First-principles data

## LaY2TaO7 (Cmcm)
r²SCAN+rVV10 results
largest acousto-optic figure of merit for longitudinal sound: 0.56 10⁻¹⁵ s³/kg
largest Brillouin figure n⁷p²/ρv: 48.0 10⁻⁹ m² s/kg
change of the mean refractive index with pressure: 0.87 10⁻³ per GPa
largest stress-optic coefficient: 4.67 per TPa

## Mn6AlSi (C2/m, no. 12), wavelength: 633, thickness: 10
r²SCAN, for the best-conducting or the mean polarisation results
remark: above a zero of ε1 at 0.58 eV that is too damped to count
energy of the lowest plasmon for the best-conducting or the mean polarisation: 17.80 eV

## Cd2GeSiP4 (I-4, no. 82)
DFT-HSE06 results
theoretical band gap: 2.08 eV

## CsSbSe2 (P2_1/c, no. 14)
DFT-HSE06 results
theoretical least direct gap: 2.12 eV
theoretical band gap with spin-orbit coupling: 1.90 eV

## PSe2 (P21)
r²SCAN+rVV10 results
shear modulus: 9 GPa
Young's modulus: 23 GPa

## InAlN2 (Pna21)
r²SCANh results
net magnetic moment: 0.00 μB per atom

## Mg4In3 (Immm, no. 71), (112) surface plane
DFT-r2SCAN results
work function: 3.82 eV

## KLiBaZnF6 (F-43m), temperature: 300
Boltzmann equation in PET-MAD, on a structure that the potential relaxed and DFT didn't results
mean lattice thermal conductivity at 300 K by the Boltzmann equation in a learned potential: 1.92 W/(m K)
lattice thermal conductivity in its best direction at 300 K by the Boltzmann equation in a learned potential: 1.92 W/(m K)
lattice thermal conductivity in its worst direction at 300 K by the Boltzmann equation in a learned potential: 1.92 W/(m K)
ratio of the best direction's lattice thermal conductivity to the worst's at 300 K by the Boltzmann equation in a learned potential: 1.00
mean lattice thermal conductivity with one isotope of each element at 300 K by the Boltzmann equation in a learned potential: 1.92 W/(m K)
mean width of the phonons, as a share of their frequency, at 300 K by the Boltzmann equation in a learned potential: 6.70 %

## NbFeSb half-Heusler
DFT-r2SCAN results
volume: 17.3 Å³ per atom

## ZnAlAsSe (R3m, no. 160)
DFT-r2SCAN results
lattice thermal conductivity along a at 300 K by the Boltzmann equation in r2SCAN: 19.25 W/(m K)
lattice thermal conductivity along b at 300 K by the Boltzmann equation in r2SCAN: 19.25 W/(m K)
lattice thermal conductivity along c at 300 K by the Boltzmann equation in r2SCAN: 16.26 W/(m K)
free path beyond which half of the heat is carried at 300 K by the Boltzmann equation in r2SCAN: 96.7 nm
mean lattice thermal conductivity with one isotope of each element at 300 K by the Boltzmann equation in r2SCAN: 19.08 W/(m K)
share of the heat-carrying phonons' scattering that is by four-phonon collisions at 300 K by the Boltzmann equation in r2SCAN: 11.6 %

## LiMnTiO4 (P4322)
DFT-r2SCAN results
net magnetic moment: 0.00 μB per atom

## SnTe2 (P-3m1)
DFT-r2SCAN results
bulk modulus: 20 GPa